DFT results

| Compound | System | Method | Center–ligand internuclear distance R(Co–P) [Å] | θ(P–Co–P) [degrees] |
|---|---|---|---|---|
| gaseous Co(PF3)3⁻ | singlet, anion of: tris(trifluorophosphine)cobalt | ωB97X-D3(BJ) | 1.994 | 112 |